Computed values

| formula | symmetry | method | remark | DOS near E_F (about ±0.4 eV) [states/eV per atom] |
|---|---|---|---|---|
| cubic ordered Mo₃Sb₀.₅As₀.₅ | Pm3̄, no. 200 | LDA | - | 0.676 |
| orthorhombic Nb₂Ru | Fmmm, no. 69 | GGA-PBEsol | doubtful: the average over energy may be far from the value at the Fermi level itself, and can even change the other way | 0.887 |